Relaxed structures from a DFT study of the reaction O-H* + Ta(OEt)5 → O-Ta(OEt)4* + EtOH (first ligand exchange) on hydroxylated α-Al2O3(0001), with 15.3 bridging OH per nm²

They can include metastable forms, forms that only their symmetry keeps from distorting, and reference structures, such as a clean host or a free molecule. Many lattices were held, and may come from another functional. Learned potentials proposed many of the starting structures, and made any amorphous part.

A free molecule (10 C, 25 H, 5 O and 1 Ta atoms), relaxed in r2SCAN+rVV10:
41
pbc="F F F"
Ta 0.417 0.292 -0.187
C -2.934 -1.445 0.179
C -2.001 -1.383 -1.012
O -1.255 -0.18 -1.001
H -3.524 -2.365 0.159
H -2.361 -1.423 1.112
H -3.619 -0.593 0.178
H -1.318 -2.242 -1.008
H -2.571 -1.409 -1.949
C 1.836 -3.206 1.618
C 0.554 -2.417 1.44
O 0.659 -1.541 0.349
H 2.672 -2.531 1.814
H 2.061 -3.785 0.719
H 1.746 -3.897 2.461
H 0.338 -1.827 2.343
H -0.291 -3.101 1.274
C -1.317 1.863 2.739
C 0.16 1.87 2.402
O 0.519 0.699 1.688
H -1.918 1.846 1.824
H -1.571 0.981 3.332
H -1.587 2.756 3.311
H 0.762 1.895 3.318
H 0.414 2.756 1.806
C 2.345 -1.568 -2.753
C 2.913 -0.755 -1.609
O 2.013 0.271 -1.22
H 1.425 -2.067 -2.439
H 2.12 -0.924 -3.607
H 3.059 -2.333 -3.072
H 3.116 -1.401 -0.746
H 3.851 -0.27 -1.903
C -0.677 3.891 -2.043
C -1.053 3.018 -0.864
O -0.023 2.109 -0.578
H -1.479 4.6 -2.265
H 0.235 4.453 -1.828
H -0.501 3.276 -2.928
H -1.969 2.449 -1.079
H -1.244 3.638 0.024

A slab (49 Al, 10 C, 46 H, 89 O and 1 Ta atoms), relaxed in r2SCAN+rVV10 with the first 35 atoms held:
195
Lattice="12.5758 0 0 -6.2879 10.891 0 0 0 27.5" pbc="T T F"
Al 0.001 0 6
Al 8.085 1.556 6
Al 3.594 3.112 6
Al -0.897 4.668 6
Al 7.187 6.224 6
Al 2.696 7.78 6
Al -1.796 9.335 6
O 11.002 0.59 6.137
O 1.299 1.069 6.137
O 3.871 1.453 6.137
O 6.511 2.146 6.137
O 9.383 2.625 6.137
O -0.621 3.009 6.137
O 2.019 3.702 6.137
O 4.892 4.181 6.137
O 7.464 4.565 6.137
O -2.472 5.258 6.137
O 0.401 5.737 6.137
O 2.972 6.121 6.137
O 5.612 6.814 6.137
O -4.091 7.293 6.137
O -1.519 7.677 6.137
O 1.121 8.369 6.137
O 3.994 8.848 6.137
O 6.565 9.233 6.137
O -3.37 9.925 6.137
O -0.498 10.404 6.137
O 2.074 10.789 6.137
Al 5.391 1.038 7.002
Al 0.899 2.594 7.002
Al 8.984 4.149 7.002
Al 4.492 5.705 7.002
Al 0.001 7.261 7.002
Al -4.491 8.817 7.002
Al 3.594 10.373 7.002
Al 2.695 0.519 7.282
Al 10.78 2.073 7.279
Al 6.29 3.631 7.279
Al 1.798 5.187 7.278
Al -2.696 6.743 7.276
Al 5.391 8.299 7.281
Al 0.9 9.855 7.277
O 4.276 0.07 8.28
O 6.788 0.557 8.274
O 9.601 0.928 8.276
O -0.213 1.622 8.279
O 2.296 2.123 8.288
O 5.11 2.49 8.282
O 7.871 3.174 8.276
O 10.379 3.669 8.272
O 0.62 4.045 8.283
O 3.379 4.731 8.28
O 5.887 5.222 8.279
O 8.699 5.598 8.274
O -1.12 6.292 8.27
O 1.397 6.782 8.275
O 4.205 7.151 8.279
O 6.973 7.847 8.275
O -3.093 8.341 8.276
O -0.285 8.713 8.277
O 2.48 9.399 8.277
O 4.993 9.892 8.279
O -4.773 10.269 8.278
Al 8.09 1.549 9.149
Al -0.907 4.667 9.139
Al 7.189 6.223 9.149
Al 2.694 7.779 9.15
Al 3.603 3.113 9.154
Al -1.801 9.339 9.152
Al -6.283 10.89 9.155
Al 5.391 1.037 9.61
Al 0.901 2.594 9.614
Al 8.977 4.144 9.606
Al 4.496 5.706 9.609
Al -0.014 7.277 9.592
Al -4.492 8.817 9.611
Al 3.597 10.363 9.609
O 0.176 5.639 10.425
O 5.809 6.707 10.445
O 8.366 0.111 10.459
O 11.191 0.47 10.465
O 1.115 0.966 10.465
O 3.865 1.679 10.458
O 6.705 2.027 10.457
O 9.203 2.511 10.457
O -0.623 3.232 10.451
O 2.223 3.623 10.497
O 4.688 4.079 10.49
O 7.464 4.783 10.452
O -2.294 5.138 10.463
O 2.962 6.31 10.465
O 8.303 7.184 10.46
O -1.522 7.903 10.459
O 1.31 8.245 10.46
O 3.807 8.726 10.459
O 6.57 9.456 10.466
O -3.185 9.815 10.468
O -0.68 10.296 10.463
Al 1.711 5.21 11.305
Al 2.696 0.521 11.407
Al 10.785 2.064 11.379
Al 6.308 3.62 11.39
Al -2.695 6.738 11.381
Al 5.399 8.288 11.398
Al 0.909 9.84 11.38
Al 12.56 0.013 11.727
Al 8.072 1.567 11.716
Al 3.599 3.109 11.73
Al -0.929 4.673 11.713
Al 7.171 6.233 11.716
Al 2.694 7.778 11.726
Al -1.816 9.356 11.717
O 5.149 2.62 12.538
O 0.645 4.232 12.519
O 6.021 5.106 12.527
O 1.569 6.62 12.548
O 4.238 7.315 12.522
O 6.961 0.425 12.613
H 4.806 0.625 12.628
O 9.614 1.089 12.562
O -0.414 1.545 12.619
O 2.436 2.02 12.573
H 0.346 2.155 12.623
O 7.673 3.086 12.617
O -2.035 3.54 12.607
H 8.414 3.715 12.65
O 8.714 5.759 12.558
O -1.315 6.204 12.614
H -0.567 6.828 12.621
O 6.779 7.753 12.626
O -2.936 8.217 12.606
O -0.274 8.87 12.57
O 2.275 9.299 12.624
O 5.148 9.772 12.605
H 3.038 9.905 12.645
O -4.763 10.441 12.577
O -2.215 10.875 12.621
H 4.071 5.249 12.68
H 7.538 8.363 12.653
O 3.362 4.604 12.941
H 7.397 0.132 13.419
H -1.617 3.238 13.419
H 0.809 4.475 13.447
H -2.532 7.919 13.426
H 5.52 9.442 13.429
H 9.775 1.367 13.465
H 2.708 1.941 13.501
H 5.331 2.798 13.464
H 6.081 4.859 13.459
H 8.853 6.006 13.473
H 1.672 6.365 13.471
H 4.313 7.293 13.488
H -0.127 9.189 13.462
H -4.593 10.732 13.474
H 5.362 0.855 14.739
H -1.275 4.827 14.755
H 3.86 9.328 14.849
H 6.453 6.386 14.942
O 3.369 2.699 15.04
H 7.995 4.365 15.041
O 1.454 4.995 15.001
O 5.371 4.643 15.122
Ta 3.408 4.657 15.108
O 3.655 6.628 15.089
H 1.952 7.796 15.09
H -0.574 3.377 15.533
H 3.074 0.77 15.659
C 5.174 1.239 15.744
C -0.807 4.44 15.664
C 6.308 5.563 15.659
C 2.856 7.621 15.696
C 3.623 8.92 15.835
C 3.716 1.631 15.896
H 5.825 2.103 15.914
C 7.619 4.858 15.944
C 0.454 5.22 15.979
H 0.223 6.294 16.016
H 8.369 5.575 16.296
H 4.55 8.761 16.392
H 3.021 9.663 16.369
H 5.431 0.458 16.468
H -1.526 4.534 16.484
H 5.891 6.009 16.572
H 7.491 4.093 16.715
H 2.527 7.263 16.684
H 3.502 1.921 16.934
O 3.277 4.631 16.992
H 0.853 4.935 16.962
H 5.188 3.134 18.119
C 3.389 4.306 18.35
H 2.723 3.46 18.571
H 5.474 4.823 18.566
C 4.818 3.964 18.726
H 3.033 5.16 18.943
H 4.872 3.677 19.78

A slab (49 Al, 10 C, 46 H, 89 O and 1 Ta atoms), relaxed in r2SCAN+rVV10 with the first 35 atoms held:
195
Lattice="12.5758 0 0 -6.2879 10.891 0 0 0 27.5" pbc="T T F"
Al 0.001 0 6
Al 8.085 1.556 6
Al 3.594 3.112 6
Al -0.897 4.668 6
Al 7.187 6.224 6
Al 2.696 7.78 6
Al -1.796 9.335 6
O 11.002 0.59 6.137
O 1.299 1.069 6.137
O 3.871 1.453 6.137
O 6.511 2.146 6.137
O 9.383 2.625 6.137
O -0.621 3.009 6.137
O 2.019 3.702 6.137
O 4.892 4.181 6.137
O 7.464 4.565 6.137
O -2.472 5.258 6.137
O 0.401 5.737 6.137
O 2.972 6.121 6.137
O 5.612 6.814 6.137
O -4.091 7.293 6.137
O -1.519 7.677 6.137
O 1.121 8.369 6.137
O 3.994 8.848 6.137
O 6.565 9.233 6.137
O -3.37 9.925 6.137
O -0.498 10.404 6.137
O 2.074 10.789 6.137
Al 5.391 1.038 7.002
Al 0.899 2.594 7.002
Al 8.984 4.149 7.002
Al 4.492 5.705 7.002
Al 0.001 7.261 7.002
Al -4.491 8.817 7.002
Al 3.594 10.373 7.002
Al 2.696 0.52 7.282
Al 10.78 2.074 7.279
Al 6.288 3.629 7.28
Al 1.798 5.184 7.279
Al -2.695 6.742 7.277
Al 5.391 8.299 7.279
Al 0.899 9.856 7.278
O 4.278 0.068 8.279
O 6.789 0.557 8.275
O 9.599 0.929 8.278
O -0.216 1.622 8.276
O 2.296 2.122 8.288
O 5.108 2.49 8.282
O 7.869 3.176 8.277
O 10.378 3.67 8.272
O 0.618 4.043 8.28
O 3.378 4.73 8.281
O 5.886 5.223 8.279
O 8.698 5.599 8.273
O -1.118 6.291 8.272
O 1.399 6.78 8.276
O 4.203 7.151 8.278
O 6.973 7.847 8.274
O -3.09 8.34 8.276
O -0.281 8.711 8.277
O 2.481 9.4 8.277
O 4.993 9.892 8.279
O -4.77 10.268 8.274
Al -0.904 4.665 9.141
Al 7.187 6.224 9.144
Al 2.693 7.779 9.143
Al 0.007 0.003 9.151
Al 8.085 1.551 9.151
Al 3.6 3.108 9.169
Al -1.793 9.338 9.151
Al 5.387 1.04 9.615
Al 0.899 2.595 9.617
Al 8.974 4.146 9.606
Al 4.49 5.697 9.602
Al -0.007 7.267 9.597
Al -4.482 8.821 9.603
Al 3.594 10.368 9.606
O -0.632 3.228 10.448
O 0.185 5.631 10.432
O 5.8 6.717 10.44
O 8.366 0.113 10.463
O 11.187 0.468 10.468
O 1.109 0.96 10.456
O 3.868 1.681 10.462
O 6.699 2.032 10.461
O 9.197 2.514 10.459
O 2.213 3.619 10.497
O 4.676 4.079 10.487
O 7.458 4.79 10.452
O -2.297 5.142 10.461
O 2.967 6.306 10.478
O 8.307 7.186 10.455
O -1.515 7.903 10.46
O 1.316 8.248 10.455
O 3.81 8.727 10.46
O 6.575 9.461 10.451
O -3.178 9.815 10.463
O -0.673 10.296 10.465
Al 2.699 0.519 11.399
Al 10.779 2.064 11.38
Al 6.283 3.635 11.391
Al 1.725 5.185 11.354
Al -2.689 6.743 11.381
Al 5.418 8.311 11.359
Al 0.917 9.839 11.385
Al 12.558 0.016 11.725
Al 8.062 1.58 11.718
Al -0.942 4.675 11.709
Al 7.189 6.239 11.709
Al 2.693 7.762 11.704
Al -1.807 9.359 11.716
Al 3.574 3.138 11.766
H 4.554 6.364 12.442
O 2.413 1.983 12.54
O 0.601 4.221 12.533
O 5.989 5.155 12.495
O 1.566 6.629 12.54
O 6.967 0.42 12.617
H 4.796 0.63 12.65
O 9.604 1.095 12.568
O -0.422 1.54 12.62
H 0.339 2.152 12.626
O 5.135 2.642 12.558
O 7.653 3.103 12.613
O 10.53 3.54 12.611
O 8.718 5.759 12.558
O -1.319 6.209 12.615
H -0.571 6.832 12.613
O 4.263 7.295 12.568
O 6.788 7.766 12.602
O -2.934 8.222 12.6
H 7.544 8.38 12.63
O -0.266 8.871 12.575
O 2.305 9.276 12.628
O 5.143 9.752 12.592
H 3.059 9.894 12.641
O -4.769 10.422 12.567
O -2.213 10.868 12.626
H 8.392 3.735 12.651
O 3.197 4.52 12.982
H 7.396 0.15 13.434
H -1.607 3.237 13.412
H 5.903 4.917 13.434
H -2.545 7.933 13.43
H 5.531 9.39 13.395
H 9.764 1.393 13.464
H 2.614 1.928 13.488
H 5.356 2.846 13.472
H 0.752 4.505 13.451
H 8.854 6.005 13.474
H 1.559 6.381 13.475
H -0.138 9.214 13.461
H -4.585 10.71 13.462
H 3.997 7.122 13.985
Ta 3.296 4.594 14.89
H -1.288 4.789 14.881
O 1.403 5.228 14.912
O 3.726 6.754 14.923
H 3.962 9.485 14.894
O 3.038 2.682 15.047
H 7.862 4.098 15.031
O 5.264 4.546 14.964
H 4.843 0.703 15.052
H 2.042 7.951 15.105
H 6.456 6.205 15.159
C 6.204 5.292 15.72
C 2.967 7.731 15.652
H -0.417 3.553 15.831
C -0.744 4.598 15.81
H 0.122 6.568 15.793
H 2.523 0.912 15.921
C 0.453 5.526 15.915
C 3.775 8.993 15.852
C 4.663 1.187 16.016
C 7.449 4.466 15.975
C 3.247 1.726 16.068
H 5.383 2 16.14
H 4.73 8.767 16.335
H 8.205 5.072 16.483
H 3.223 9.693 16.486
H 7.222 3.601 16.606
H -1.428 4.762 16.648
H 2.71 7.262 16.606
H 5.735 5.608 16.661
H 4.82 0.453 16.814
O 3.268 4.753 16.825
H 0.926 5.441 16.901
H 3.037 2.184 17.043
C 3.102 4.662 18.206
H 2.245 4.01 18.435
H 4.619 3.147 18.488
H 2.858 5.657 18.613
H 5.195 4.802 18.735
C 4.349 4.128 18.89
H 4.182 4.028 19.967

A slab (49 Al, 10 C, 46 H, 89 O and 1 Ta atoms), relaxed in r2SCAN+rVV10 with the first 35 atoms held:
195
Lattice="12.5758 0 0 -6.2879 10.891 0 0 0 27.5" pbc="T T F"
Al 0.001 0 6
Al 8.085 1.556 6
Al 3.594 3.112 6
Al -0.897 4.668 6
Al 7.187 6.224 6
Al 2.696 7.78 6
Al -1.796 9.335 6
O 11.002 0.59 6.137
O 1.299 1.069 6.137
O 3.871 1.453 6.137
O 6.511 2.146 6.137
O 9.383 2.625 6.137
O -0.621 3.009 6.137
O 2.019 3.702 6.137
O 4.892 4.181 6.137
O 7.464 4.565 6.137
O -2.472 5.258 6.137
O 0.401 5.737 6.137
O 2.972 6.121 6.137
O 5.612 6.814 6.137
O -4.091 7.293 6.137
O -1.519 7.677 6.137
O 1.121 8.369 6.137
O 3.994 8.848 6.137
O 6.565 9.233 6.137
O -3.37 9.925 6.137
O -0.498 10.404 6.137
O 2.074 10.789 6.137
Al 5.391 1.038 7.002
Al 0.899 2.594 7.002
Al 8.984 4.149 7.002
Al 4.492 5.705 7.002
Al 0.001 7.261 7.002
Al -4.491 8.817 7.002
Al 3.594 10.373 7.002
Al 2.696 0.519 7.278
Al 10.778 2.075 7.277
Al 6.29 3.631 7.281
Al 1.798 5.187 7.278
Al -2.695 6.742 7.282
Al 5.39 8.297 7.279
Al 0.9 9.854 7.279
O 4.277 0.063 8.279
O 6.786 0.554 8.28
O 9.598 0.931 8.276
O -0.22 1.624 8.273
O 2.295 2.114 8.274
O 5.104 2.483 8.278
O 7.871 3.179 8.277
O 10.381 3.672 8.276
O 0.613 4.044 8.277
O 3.377 4.731 8.277
O 5.891 5.224 8.278
O 8.701 5.601 8.278
O -1.114 6.292 8.279
O 1.399 6.78 8.274
O 4.211 7.152 8.276
O 6.972 7.846 8.279
O -3.093 8.345 8.287
O -0.28 8.713 8.281
O 2.481 9.399 8.277
O 4.99 9.894 8.273
O -4.77 10.268 8.284
Al 12.569 0 9.143
Al 3.593 3.109 9.147
Al 2.699 7.774 9.148
Al 8.087 1.556 9.152
Al -0.902 4.67 9.15
Al 7.19 6.223 9.153
Al -1.788 9.337 9.152
Al 5.395 1.037 9.609
Al 0.885 2.607 9.596
Al 8.981 4.148 9.611
Al 4.493 5.697 9.608
Al 0.002 7.258 9.609
Al -4.488 8.819 9.614
Al 3.588 10.369 9.607
O 1.083 0.975 10.436
O 6.706 2.039 10.447
O 8.361 0.117 10.455
O 11.181 0.473 10.466
O 3.861 1.643 10.46
O 9.2 2.517 10.464
O -0.625 3.235 10.46
O 2.205 3.58 10.462
O 4.705 4.059 10.456
O 7.466 4.787 10.466
O -2.289 5.146 10.467
O 0.219 5.628 10.461
O 2.976 6.337 10.46
O 5.799 6.694 10.463
O 8.3 7.188 10.463
O -1.524 7.898 10.456
O 1.314 8.25 10.455
O 3.813 8.736 10.456
O 6.563 9.457 10.452
O -3.168 9.839 10.497
O -0.701 10.299 10.487
Al 2.626 0.54 11.325
Al 10.779 2.072 11.388
Al 6.296 3.622 11.397
Al 1.806 5.176 11.385
Al -2.696 6.737 11.406
Al 5.394 8.291 11.377
Al 0.913 9.844 11.387
Al 12.546 0.013 11.717
Al 8.065 1.567 11.721
Al 3.585 3.116 11.714
Al -0.916 4.686 11.713
Al 7.166 6.233 11.722
Al 2.681 7.793 11.715
Al -1.793 9.314 11.724
O 6.908 0.443 12.536
O 5.13 2.648 12.514
O -0.239 8.844 12.542
O -4.748 10.459 12.518
O 9.606 1.093 12.564
O -0.423 1.536 12.623
O 2.486 1.956 12.575
O 7.669 3.087 12.631
O -2.039 3.553 12.608
O 0.622 4.208 12.574
O 3.175 4.634 12.622
O 6.035 5.107 12.601
O 8.703 5.772 12.583
O -1.314 6.204 12.615
O 1.569 6.653 12.614
H -0.58 6.843 12.647
O 4.224 7.321 12.563
O 6.775 7.77 12.61
O -2.952 8.227 12.582
H 7.54 8.375 12.59
O 2.282 9.316 12.609
O 5.15 9.767 12.608
H 3.023 9.946 12.638
H 4.968 0.533 12.69
H 0.331 2.151 12.656
H 8.426 3.699 12.663
H 3.943 5.234 12.651
O -2.06 10.799 12.903
H -1.639 3.265 13.433
H 6.389 4.787 13.435
H 2.001 6.363 13.424
H 5.553 9.474 13.43
H -4.569 10.68 13.447
H 6.991 0.185 13.464
H 9.75 1.347 13.477
H 2.817 1.776 13.466
H 5.21 2.608 13.472
H 0.741 4.548 13.463
H 8.851 6.087 13.477
H 4.378 7.605 13.465
H -2.653 8.089 13.498
H -0.037 9.06 13.457
H -5.093 8.833 14.747
H 2.225 3.568 14.839
O 4.181 1.74 14.963
H -1.974 5.996 14.978
H 2.572 10.386 14.972
H 5.969 10.87 15.021
O -1.978 8.701 15.086
O -3.993 10.526 15.115
O -0.077 10.617 15.09
Ta -2.043 10.668 15.095
H -0.187 7.685 15.162
H 7.3 1.455 15.327
C -4.953 9.577 15.544
H 4.576 3.654 15.582
C 7.147 0.488 15.836
C 2.484 3.213 15.841
C -1.108 7.805 15.753
C 3.943 2.801 15.868
C -1.777 6.46 15.949
C 6.31 10.266 15.868
C 2.17 10.629 15.96
H 1.841 2.363 16.089
H 5.538 9.529 16.111
H -4.566 9.039 16.419
H 9.192 0.339 16.507
H -1.127 5.79 16.521
H -2.717 6.575 16.498
H 2.02 9.69 16.5
H 2.3 4.017 16.56
H 0.135 0.044 16.727
H -0.82 8.245 16.719
H 6.721 0.699 16.827
H 4.244 2.483 16.876
O -1.984 10.797 17
H 2.391 0.133 17.715
C -2.879 10.833 18.086
H -3.082 8.688 18.219
H 3.684 0.781 18.739
C -2.825 9.532 18.864
H -1.819 9.365 19.257
H -3.527 9.557 19.702

A slab (49 Al, 10 C, 46 H, 89 O and 1 Ta atoms), relaxed in r2SCAN+rVV10 with the first 35 atoms held:
195
Lattice="12.5758 0 0 -6.2879 10.891 0 0 0 27.5" pbc="T T F"
Al 0.001 0 6
Al 8.085 1.556 6
Al 3.594 3.112 6
Al -0.897 4.668 6
Al 7.187 6.224 6
Al 2.696 7.78 6
Al -1.796 9.335 6
O 11.002 0.59 6.137
O 1.299 1.069 6.137
O 3.871 1.453 6.137
O 6.511 2.146 6.137
O 9.383 2.625 6.137
O -0.621 3.009 6.137
O 2.019 3.702 6.137
O 4.892 4.181 6.137
O 7.464 4.565 6.137
O -2.472 5.258 6.137
O 0.401 5.737 6.137
O 2.972 6.121 6.137
O 5.612 6.814 6.137
O -4.091 7.293 6.137
O -1.519 7.677 6.137
O 1.121 8.369 6.137
O 3.994 8.848 6.137
O 6.565 9.233 6.137
O -3.37 9.925 6.137
O -0.498 10.404 6.137
O 2.074 10.789 6.137
Al 5.391 1.038 7.002
Al 0.899 2.594 7.002
Al 8.984 4.149 7.002
Al 4.492 5.705 7.002
Al 0.001 7.261 7.002
Al -4.491 8.817 7.002
Al 3.594 10.373 7.002
Al 2.695 0.518 7.281
Al 10.78 2.073 7.279
Al 6.291 3.631 7.279
Al 1.798 5.187 7.277
Al -2.696 6.743 7.277
Al 5.391 8.299 7.281
Al 0.9 9.855 7.278
O 4.277 0.068 8.278
O 6.789 0.557 8.275
O 9.601 0.929 8.276
O -0.213 1.623 8.279
O 2.296 2.123 8.286
O 5.112 2.491 8.281
O 7.871 3.176 8.278
O 10.38 3.669 8.273
O 0.62 4.045 8.284
O 3.38 4.73 8.278
O 5.888 5.222 8.28
O 8.698 5.597 8.278
O -1.121 6.292 8.27
O 1.396 6.783 8.274
O 4.207 7.151 8.279
O 6.972 7.846 8.277
O -3.094 8.339 8.276
O -0.285 8.713 8.277
O 2.479 9.4 8.277
O 4.993 9.893 8.278
O -4.772 10.268 8.277
Al 8.091 1.549 9.15
Al 3.604 3.113 9.147
Al -0.908 4.667 9.141
Al 0.005 -0.001 9.155
Al 7.187 6.223 9.151
Al 2.694 7.779 9.153
Al -1.801 9.338 9.152
Al 5.394 1.033 9.608
Al 0.901 2.593 9.612
Al 8.975 4.145 9.609
Al 4.495 5.709 9.609
Al -0.012 7.279 9.592
Al -4.494 8.816 9.611
Al 3.598 10.364 9.611
O 3.865 1.676 10.445
O 0.177 5.64 10.425
O 8.368 0.115 10.459
O 11.191 0.475 10.465
O 1.116 0.964 10.462
O 6.707 2.027 10.455
O 9.203 2.516 10.461
O -0.62 3.233 10.456
O 2.225 3.622 10.495
O 4.691 4.089 10.494
O 7.459 4.782 10.464
O -2.294 5.136 10.467
O 2.96 6.31 10.453
O 5.81 6.7 10.454
O 8.303 7.182 10.46
O -1.523 7.902 10.459
O 1.309 8.244 10.462
O 3.806 8.727 10.458
O 6.567 9.457 10.463
O -3.183 9.812 10.466
O -0.678 10.294 10.463
Al 1.717 5.214 11.295
Al 2.7 0.511 11.403
Al 10.784 2.068 11.381
Al 6.303 3.613 11.39
Al -2.695 6.737 11.382
Al 5.396 8.295 11.401
Al 0.912 9.84 11.383
Al 12.56 0.016 11.725
Al 8.07 1.568 11.718
Al 3.599 3.091 11.715
Al -0.921 4.676 11.716
Al 7.166 6.236 11.718
Al 2.695 7.778 11.734
Al -1.811 9.354 11.719
O 5.149 2.61 12.52
O 0.655 4.233 12.527
O 4.239 7.353 12.515
O 6.957 0.426 12.61
O 9.613 1.104 12.567
O -0.406 1.553 12.616
O 2.441 2.001 12.556
H 0.351 2.168 12.597
O 7.67 3.092 12.619
O -2.023 3.549 12.624
O 6.022 5.11 12.594
O 8.708 5.759 12.563
O -1.312 6.209 12.611
O 1.592 6.606 12.551
H -0.57 6.84 12.618
O 6.781 7.763 12.619
O -2.937 8.217 12.603
H 7.536 8.378 12.64
O -0.271 8.862 12.568
O 2.268 9.301 12.624
O 5.137 9.79 12.596
O -4.765 10.434 12.571
O -2.215 10.867 12.625
H 4.806 0.617 12.666
H 8.416 3.716 12.653
H 4.179 5.12 12.733
H 3.043 9.891 12.66
O 3.392 4.556 12.96
H 7.38 0.131 13.422
H 5.274 2.918 13.428
H -1.589 3.24 13.426
H 0.812 4.519 13.445
H 4.374 7.075 13.434
H -2.545 7.932 13.433
H 5.454 9.455 13.438
H 9.766 1.39 13.468
H 2.695 1.905 13.487
H 6.279 4.835 13.483
H 8.859 6.009 13.475
H 1.736 6.318 13.463
H -0.115 9.169 13.463
H -4.597 10.708 13.474
H 0.84 1.925 14.867
H -1.172 5.21 14.883
O 1.527 5.169 14.936
H 6.772 7.064 14.932
O 4.205 6.292 14.982
O 5.182 3.667 15.102
Ta 3.403 4.507 15.116
H 6.708 2.319 15.179
O 2.731 2.666 15.161
H 2.52 0.057 15.326
H 5.078 1.619 15.272
H 0.551 6.918 15.376
H 4.646 8.206 15.542
C 5.709 2.453 15.614
C 1.602 1.987 15.659
C 0.659 5.9 15.781
C -0.701 5.236 15.87
C 6.34 6.918 15.927
C 4.846 7.177 15.876
C 2 0.598 16.125
H -0.605 4.215 16.252
H 6.536 5.895 16.258
H 1.121 0.02 16.429
H 1.164 2.557 16.491
H -1.354 5.796 16.547
H 6.821 7.612 16.624
H 1.116 5.99 16.777
H 4.397 7.062 16.873
H 2.69 0.656 16.972
O 3.291 4.712 16.984
C 5.772 2.469 17.128
H 6.25 1.555 17.495
H 6.349 3.327 17.483
H 4.767 2.526 17.552
C 3.243 4.799 18.377
H 1.234 4.038 18.569
H 2.494 2.797 18.674
H 2.981 5.827 18.665
H 4.246 4.592 18.776
C 2.235 3.822 18.951
H 2.214 3.893 20.042
